{"formula": "GeSc2Te4", "sg": "R-3m, no. 166", "xc": "r2SCAN", "remark": "doubtful: it includes the strain energy of another functional's geometry", "formation energy [eV per atom]": -0.37}
{"formula": "Mg-Ga compound Mg7Ga", "sg": "P-6m2, no. 187", "xc": "OFR2", "formation energy [eV per atom]": -0.02}
{"formula": "Ga2AlNAs2", "sg": "P3m1, no. 156", "xc": "HSE06", "remark": "doubtful: it includes the strain energy of another functional's geometry", "formation energy [eV per atom]": -0.27}
{"formula": "Cs2HfClBr5", "sg": "I4mm", "xc": "OFR2", "formation energy [eV per atom]": -2.01}
{"formula": "Bi2VAlO6", "sg": "P4/mmm", "xc": "vdW-DF2", "remark": "doubtful: it includes the strain energy of another functional's geometry", "formation energy [eV per atom]": -2.00}
{"formula": "cesium tantalum fluoride (CsTaF6)", "sg": "R-3m, no. 166", "xc": "PBEsol", "formation energy [eV per atom]": -3.24}
{"formula": "W2Cu5Pt7Ni2", "sg": "I-42m", "xc": "PBEsol", "formation energy [eV per atom]": -0.08}
{"formula": "WGa12", "sg": "Im-3", "xc": "PET-OMat-S (machine-learned potential)", "formation energy [eV per atom]": 0.03}
{"formula": "Pb3Hg2S4Te", "sg": "R3m, no. 160", "xc": "r2SCAN", "formation energy [eV per atom]": -0.38}
{"formula": "Lu2PN2", "sg": "I4/mmm, no. 139", "xc": "HSE06", "formation energy [eV per atom]": -0.56}
{"formula": "magnesium cadmium zinc oxide (MgCd2Zn2O5)", "sg": "Cc, no. 9", "xc": "SevenNet-l3i5+D3(BJ) (machine-learned potential)", "formation energy [eV per atom]": -1.50}
{"formula": "Ti-W-Co compound Ti5WCo4", "sg": "P4/mmm, no. 123", "xc": "r2SCAN", "formation energy [eV per atom]": -0.22}
{"formula": "Rh-Pd compound RhPd", "sg": "I4_1/amd, no. 141", "xc": "RPA@r2SCAN", "formation energy [eV per atom]": 0.07}
{"formula": "Pd-Au-Ag compound PdAu4Ag", "sg": "F-43m, no. 216", "xc": "HSE06", "remark": "doubtful: it includes the strain energy of another functional's geometry", "formation energy [eV per atom]": 0.08}
{"formula": "Mg4Cd4Te3SSe4", "sg": "P1, no. 1", "xc": "r2SCAN", "formation energy [eV per atom]": -0.88}
{"formula": "Ta-V-Pt compound Ta5VPt2", "sg": "P-4m2, no. 115", "case": "spins ferromagnetic", "xc": "LDA", "remark": "doubtful: it includes the strain energy of another functional's geometry", "formation energy [eV per atom]": -0.42}
{"formula": "Ta-Al compound Ta2Al3", "sg": "Cmcm, no. 63", "xc": "r2SCAN", "formation energy [eV per atom]": -0.20, "measured": "Ta2Al3 (phase not stated): formation enthalpy = -94.6 kJ/mol (298 K, Knudsen effusion mass spectrometry)"}
{"formula": "potassium indium hydride (K2InH5)", "sg": "P4/mmm, no. 123", "xc": "vdW-DF-cx", "formation energy [eV per atom]": -0.15}
{"formula": "hafnium titanium tungsten carbide (HfTiW2C3)", "sg": "Cm, no. 8", "xc": "RPA@r2SCAN", "formation energy [eV per atom]": -0.54}
{"formula": "potassium silver gold sulfide (K2AgAuS2)", "sg": "C2/m, no. 12", "xc": "PBEsol", "formation energy [eV per atom]": -0.70}
{"formula": "Y4PSe2Te", "sg": "P2/m", "xc": "mBEEF", "remark": "doubtful: it includes the strain energy of another functional's geometry", "formation energy [eV per atom]": -1.79}
{"formula": "scandium carbide (ScC2)", "sg": "C2/m, no. 12", "xc": "r2SCAN", "formation energy [eV per atom]": -0.46}
{"formula": "Mg-Ti-Pt compound MgTiPt6", "sg": "P4/mmm, no. 123", "xc": "PET-OMat-S (machine-learned potential)", "formation energy [eV per atom]": -0.78}
{"formula": "strontium indium aluminum fluoride (SrInAlF6)", "sg": "P312, no. 149", "xc": "r2SCAN", "formation energy [eV per atom]": -3.46}
{"formula": "Mo-Cu compound MoCu", "sg": "Pm-3m, no. 221", "xc": "HSE06", "remark": "doubtful: it includes the strain energy of another functional's geometry", "formation energy [eV per atom]": 0.66}
{"formula": "mercury lead tin sulfide (HgPb2SnS4)", "sg": "Cmmm, no. 65", "xc": "r2SCAN", "formation energy [eV per atom]": -0.43}
{"formula": "NaMnSi2O6", "sg": "C2/c, no. 15", "case": "spins ferromagnetic", "xc": "LAK", "remark": "doubtful: it includes the strain energy of another functional's geometry", "formation energy [eV per atom]": -2.75}
{"formula": "SrGe3Te4", "sg": "Pm, no. 6", "xc": "HSE06", "formation energy [eV per atom]": -0.48}
{"formula": "SrP", "sg": "C2/m", "xc": "HSE06", "remark": "doubtful: it includes the strain energy of another functional's geometry", "formation energy [eV per atom]": -0.91}
{"formula": "iridium gold fluoride (IrAuF6)", "sg": "R-3, no. 148", "xc": "PBEsol", "formation energy [eV per atom]": -1.18}
{"formula": "Cu-Al compound CuAl", "sg": "P-6m2, no. 187", "xc": "N12", "remark": "doubtful: it relaxed to a cell whose proportions differ from the given one's by over 8%", "formation energy [eV per atom]": 0.06, "measured": "CuAl (C2/m): formation enthalpy = -9.8 kcal/mol (298 K)"}
{"formula": "Hf-Ti-Ru-Ni compound HfTiRuNi", "sg": "P4mm, no. 99", "xc": "RPA@r2SCAN", "formation energy [eV per atom]": -0.53}